formula; space group; case; method; remark; result
LaPt4B; P6/mmm; interstitial H; r2SCAN; -; "H–host binding energy for a single guest atom -0.22 eV; ΔV_rel(H_i) 3.5 Å^3; change in total cell magnetisation on addition of one hydrogen atom 0.00 μB"
ordered In0.2Al0.8N; I-4, tetragonal; H in an interstitial position; r2SCAN; may include the filling of a band; H–host binding energy for a single guest atom -2.64 eV
fluorite-type NiSi2; -; H in an interstitial position; r2SCAN; in a cell of 12 atoms; "H–host binding energy for a single guest atom -1.79 eV; ΔV_rel(H_i) 4.3 Å^3"
Mo3Ir3Si (molybdenum iridium silicide); P6_3/m, hexagonal; H in an interstitial position; r2SCAN+rVV10; -; "H–host binding energy for a single guest atom -0.72 eV; ΔV_rel(H_i) 2.5 Å^3; change in total cell magnetisation on addition of one hydrogen atom 0.00 μB"
MgV2O4 (magnesium vanadium oxide); I4_1/a, tetragonal; H in an interstitial position; r2SCAN+U; -; "H–host binding energy for a single guest atom -1.53 eV; ΔV_rel(H_i) 4.2 Å^3; change in total cell magnetisation on addition of one hydrogen atom 1 μB"
Y2PdGe6 (yttrium palladium germanide); C2/m, monoclinic; H in an interstitial position; r2SCAN; in a cell of 18 atoms; "H–host binding energy for a single guest atom -0.45 eV; ΔV_rel(H_i) 1.6 Å^3"
Sc3V11C12 (scandium vanadium carbide); P-1, triclinic; H in an interstitial position; r2SCAN; -; "H–host binding energy for a single guest atom 0.46 eV; ΔV_rel(H_i) 0.6 Å^3; change in total cell magnetisation on addition of one hydrogen atom 0.00 μB"
W4ReSi10 (tungsten rhenium silicide); I4/m, tetragonal; H in an interstitial position; r2SCAN; -; "H–host binding energy for a single guest atom -1.92 eV; ΔV_rel(H_i) 3.8 Å^3; change in total cell magnetisation on addition of one hydrogen atom 0.00 μB"
Ti12Co14Al33 intermetallic; R-3m, rhombohedral; H in an interstitial position; r2SCAN; -; "H–host binding energy for a single guest atom 1.13 eV; ΔV_rel(H_i) -0.4 Å^3; change in total cell magnetisation on addition of one hydrogen atom -3.4 μB"
chalcopyrite MgSnAs2; -; H in an interstitial position; r2SCAN; may include the filling of a band; H–host binding energy for a single guest atom -1.50 eV
Pb3BiTe4; Pm-3m; interstitial H; r2SCAN+rVV10; sensitive to the k-mesh; H–host binding energy for a single guest atom -0.76 eV
Hf3TaFe8; P3m1; interstitial H; r2SCAN; in a cell of 12 atoms; "H–host binding energy for a single guest atom -0.02 eV; ΔV_rel(H_i) 3.2 Å^3"
LiMo3B8 (lithium molybdenum boride); C2/m, monoclinic; H in an interstitial position; r2SCAN; -; "H–host binding energy for a single guest atom -1.35 eV; ΔV_rel(H_i) 4.3 Å^3; change in total cell magnetisation on addition of one hydrogen atom 0.00 μB"
Ir2Ga2Ge (iridium gallium germanide); Pbcn, orthorhombic; H in an interstitial position; r2SCAN; -; "H–host binding energy for a single guest atom -0.52 eV; ΔV_rel(H_i) 3.1 Å^3; change in total cell magnetisation on addition of one hydrogen atom 0.00 μB"
VMoC2 (vanadium molybdenum carbide); P6_3/mmc, hexagonal; H in an interstitial position; r2SCAN; -; "H–host binding energy for a single guest atom -0.59 eV; ΔV_rel(H_i) 2.8 Å^3; change in total cell magnetisation on addition of one hydrogen atom 0.96 μB"
MgTe (magnesium telluride); F-43m, cubic; H in an interstitial position; r2SCAN; -; "H–host binding energy for a single guest atom -1.93 eV; ΔV_rel(H_i) 1.0 Å^3; change in total cell magnetisation on addition of one hydrogen atom 1 μB"
antifluorite Ca2Ge; -; H in an interstitial position; r2SCAN; may include the filling of a band; H–host binding energy for a single guest atom -0.35 eV
La3Co intermetallic; Pnma, orthorhombic; H in an interstitial position; r2SCAN; -; "H–host binding energy for a single guest atom 0.91 eV; ΔV_rel(H_i) 1.7 Å^3; change in total cell magnetisation on addition of one hydrogen atom 0.55 μB"
PrFe4As12 (praseodymium iron arsenide); Im-3, cubic; H in an interstitial position; r2SCAN; 4f moments left out; "H–host binding energy for a single guest atom -0.32 eV; ΔV_rel(H_i) 2.0 Å^3; change in total cell magnetisation on addition of one hydrogen atom -0.95 μB"
NbAlB4 (niobium aluminum boride); P6/mmm, hexagonal; H in an interstitial position; r2SCAN; in a cell of 18 atoms; "H–host binding energy for a single guest atom -1.75 eV; ΔV_rel(H_i) 3.4 Å^3"
Ca3Cu2Ga9; Immm; interstitial H; r2SCAN; -; "H–host binding energy for a single guest atom -0.32 eV; ΔV_rel(H_i) 4.3 Å^3; change in total cell magnetisation on addition of one hydrogen atom 0.00 μB"
chalcopyrite AgGaTe2; -; H in an interstitial position; r2SCAN+rVV10; in a cell of 8 atoms, may include the filling of a band; H–host binding energy for a single guest atom -1.39 eV
Au5Ga6Al6Si; Cm; interstitial H; r2SCAN; -; "H–host binding energy for a single guest atom -0.84 eV; ΔV_rel(H_i) 7.6 Å^3; change in total cell magnetisation on addition of one hydrogen atom 0.00 μB"
Nb12Sb7Te21; R3m, rhombohedral; H in an interstitial position; r2SCAN; -; "H–host binding energy for a single guest atom -1.01 eV; ΔV_rel(H_i) 4.7 Å^3; change in total cell magnetisation on addition of one hydrogen atom 0.00 μB"